First-principles data

monoclinic hafnium dioxide (+1.5% shear strain between [100] and [010]) was studied in DFT (r2SCAN), where its calculated band gap equals 4.59 eV. Experimentally, unstrained HfO2 (monoclinic, P21/c) has a band gap of 5.7 eV.